{"formula": "LaCaPTe", "sg": "R3m", "xc": "LDA", "computed smallest direct gap [eV]": 1.186}
{"formula": "NiAs-type SnIr", "xc": "PBEsol", "elastic constant C13 [GPa]": 140.5, "elastic constant C33 [GPa]": 312.3, "elastic constant C44 [GPa]": 108.7, "Poisson's ratio (Hill average)": 0.347, "longitudinal speed of sound in a polycrystal [km/s]": 4.347, "transverse speed of sound in a polycrystal [km/s]": 2.105}
{"formula": "L12 GaNi3", "observed": "GaNi3 (Pm-3m): saturation moment per atom 0.029 μB (doped with 0.1 at.% Fe; printed per Fe atom, magnetization)", "xc": "HSE06", "net moment [μB per atom]": 0.30}
{"formula": "ZrAuCl6", "sg": "P-1", "xc": "r²SCAN+D3(BJ)", "energy of formation [eV per atom]": -1.41}